First-principles data

r²SCAN with half a core hole run on non-crystalline In-Zn oxide of metal composition In:Zn = 1:5, O atom (neighbours Zn at 1.86 Å (which has 3 O), Zn at 1.95 Å (4 O), Zn at 2.14 Å (4 O), In at 2.17 Å (5 O); 2.46 Å from the defect) at an O vacancy (charge +2; the missing O was bonded to 1 In and 3 Zn; nearest metals Zn at 2.0 Å, Zn at 2.2 Å, Zn at 2.5 Å, In at 2.6 Å and In at 3.3 Å), 1 eV broadening, energies calibrated against the measured ZnO peak (remark: such values missed their lab check; a learned potential made the glass) finished: onset of the O K-edge absorption (where the cross-section reaches 0.25 Mb) = 531.49 eV, centroid of the O K-edge absorption (over 528 to 548 eV) = 538.75 eV, peak energy of the O K-edge absorption (1st of 2 peaks) = 533.1 eV, peak energy of the O K-edge absorption (2nd of 2 peaks) = 538.2 eV
optB88-vdW//rev-vdW-DF2 run on decomposition of SiH2I2* to SiHI2* + H* over Ni/Si-terminated NiSi(111) in the presence of coadsorbed PF3 (2.6 nm⁻²), 1.16 nm² surface supercell (remark: the same calculation in rev-vdW-DF2 missed its lab check on clean surfaces' barriers; it may split as it lands; the barrier may be too high, as the path starts above the reactants' lowest state; the layer rearranges into a higher form than its reference, and a lower one may exist) finished: activation barrier from the adsorbed reactant = 0.62 eV
r2SCAN run on amorphous In-Ga oxide (In:Ga = 2:1), O atom (of a hydroxyl; neighbours In at 2.22 Å (which has 5 O), Ga at 2.22 Å (6 O), In at 2.43 Å (6 O); H at 0.971 Å; 0.97 Å from the defect) at interstitial H (charge +1; as a hydroxyl; nearest metals In at 2.6 Å, Ga at 2.6 Å, In at 2.7 Å, In at 2.8 Å and In at 3.5 Å) (remark: not checked against measurements; a learned potential made the glass; without the cell's charged background, about 0.2 eV higher per unit of positive charge; with the core hole its sign may differ) finished: initial-state O 1s binding-energy shift (relative to its element's mean in the defect-free film) = 0.95 eV, initial-state O 1s binding-energy shift (relative to the same atom without the defect) = 1.40 eV
LAK on r²SCAN geometries run on Zn-substituted Si3Ge (P-4m2, 6.25% of Ge atoms replaced, dopant density 7.5×10²⁰ cm⁻³), chemically ordered alloy, periodic neutral impurities, r2SCAN lattice of the undoped host, spin-orbit coupling neglected (remark: not checked against measurements) finished: energy of the conduction valley at 0.33 of the way from Γ to Z relative to the band edge (undoped host) = 0.156 eV, change on doping in the energy of the conduction valley at 0.33 of the way from Γ to Z relative to the band edge = -0.020 eV
r²SCAN+rVV10 run on Ge4Se3S (P-1), Mo on Ge's site, an ordered alloy, on the 2i site with 1 S + 2 Se neighbours at a mean 2.53 Å finished: distance from the Mo atom to its nearest neighbour, S (charge +1) = 2.44 Å, displacement of the Mo atom from the lattice site (charge +1) = 0.77 Å, distance from the Mo atom to its nearest neighbour, S (charge 0) = 2.46 Å, displacement of the Mo atom from the lattice site (charge 0) = 0.83 Å, distance from the Mo atom to its nearest neighbour, S (charge -1) = 2.48 Å, displacement of the Mo atom from the lattice site (charge -1) = 0.89 Å
LAK on r²SCAN geometries run on non-crystalline Ga-Zn oxide of metal composition Ga:Zn = 1:5, Zn atom (bonded to 4 O; 2.57 Å from the defect) (the higher in coupling of 2 such) at interstitial H (charge +1; as a hydroxyl; nearest metals Zn at 2.3 Å, Zn at 2.3 Å, Zn at 2.5 Å, Zn at 2.6 Å and Zn at 2.6 Å) (remark: such values missed their lab check; a learned potential made the glass) finished: quadrupole coupling C_Q of ⁶⁷Zn = 32.3 MHz
harmonic transition-state theory on optB88-vdW//rev-vdW-DF2 run on reaction AlH(N(CH3)3)* → AlH* + N(CH3)3* on Al-terminated D023-ZrAl3(110) (remark: the same calculation in rev-vdW-DF2 missed its lab check on barriers) finished: log10 of the forward rate constant in s⁻¹ (200 °C) = 7.2, log10 of the forward rate constant in s⁻¹ (300 °C) = 8.3, log10 of the forward rate constant in s⁻¹ (400 °C) = 9.1, log10 of the backward rate constant in s⁻¹ (300 °C, per site at unit coverages) = 7.1
DD-r²SCAN run on gallium nitride, phosphorus–vacancy complex (P_N–V_N), M_tot = 1 μ_B at q = 0, M_tot = 0 μ_B at q = -1 (remark: such values missed their lab check) finished: emission width at 0 K (hole capture at charge -1) = 0.40 eV
binary-encounter-Bethe (BEB) theory on G0W0 levels//ωB97X-D3(BJ) run on gaseous TiF3(NH3), name: amminetrifluorotitanium (remark: not checked against measurements) finished: electron-impact ionization rate coefficient (Maxwellian electrons, kT = 2 eV) = 1.5e-16 m³/s, electron-impact ionization rate coefficient (Maxwellian electrons, kT = 3 eV) = 1.2e-15 m³/s, electron-impact ionization rate coefficient (Maxwellian electrons, kT = 5 eV) = 8.7e-15 m³/s, electron-impact ionization rate coefficient (Maxwellian electrons, kT = 10 eV) = 5.4e-14 m³/s
r²SCAN on HSE06 geometries run on HfO2 (Pca21), Y on Hf's site next to a vacancy of O, charge +2, spin 1/2, on the O site with 3 Hf at a mean 2.10 Å, about C1 symmetry, nucleus: O with 3 Hf at 2.03 to 2.18 Å, 4.95 Å from the atom with the most spin (remark: the electron may be partly the host's own) finished: quadrupole coupling eQVzz/h of ¹⁷O = 1.62 MHz, net spin on the atom (in its Voronoi cell) = 0.031 electrons
r²SCAN on HSE06 geometries run on silicon, sulfur–nickel complex (S_Si–Ni_i), charge +1, spin 1/2, about C1 symmetry, nucleus: Si with 1 Ni at 2.28 Å and 3 Si at 2.31 to 2.34 Å, 2.28 Å from the atom with the most spin (remark: the isotropic part lacks core polarization) finished: isotropic ²⁹Si hyperfine coupling a = -43.1 MHz, axial ²⁹Si hyperfine coupling b (A∥ = a + 2b) = -21.6 MHz
r²SCAN+rVV10 run on (2×2)-O/Ru(0001), 0.25 ML in hcp hollow sites, band of the symmetric C-H stretch of CH3 bonded to In (2 modes per cell) at the reacting site after the step InMe3 → InMe2* + Me*, 1.0 nm² supercell (remark: not checked against measurements; the product may have lower forms) finished: infrared intensity (per cell, field normal to the surface) = 1.3 km/mol
PBEsol run on 6-atom magnesium cluster on the bare (001) face of β-Mo2N, before reaction with the surface (remark: the same calculation in r2SCAN+rVV10 missed its lab check; a larger cell may hold a lower, longer shape) finished: energy of the heaped or upright form less the flat-lying form = 1.18 eV
HSE06 + one-dimensional multiphonon theory run on aluminum nitride, selenium on the nitrogen site, M_tot = 0 μ_B at q = +1, M_tot = 1 μ_B at q = 0 (remark: from an extrapolated curve; such values missed their lab check badly, and real capture can be far faster) finished: direct multiphonon capture cross-section at 300 K (electron capture at charge +1) = 1.1e-14 cm², direct multiphonon capture cross-section at 150 K (electron capture at charge +1) = 4.8e-15 cm², direct multiphonon capture cross-section at 450 K (electron capture at charge +1) = 2.1e-14 cm², direct multiphonon capture coefficient at 300 K (electron capture at charge +1) = 2.4e-07 cm³/s, activation energy of the capture cross-section near 300 K (electron capture at charge +1) = 0.04 eV
optB88-vdW//rev-vdW-DF2 run on CoCl adsorbed on H-precovered (10.8 nm⁻²) Si-terminated CoSi2(111), 1.12 nm² surface supercell (remark: the same calculation in rev-vdW-DF2 missed its lab check on clean surfaces) finished: formation energy (against Co(s), HCl(g) and H2(g)) = -1.13 eV, change in adsorption energy from the clean surface (positive if weaker) = 0.05 eV
ωB97M-V/C-PCM//B3LYP-D4 run on reaction of SiF3(SiF3) with H2O in water to give SiHF3 and SiF3(OH), 1 M in pure H2O, no dissociation, no explicit solvent waters (remark: checked against only a few measurements) finished: Gibbs energy of reaction at 25 °C = -159.3 kJ/mol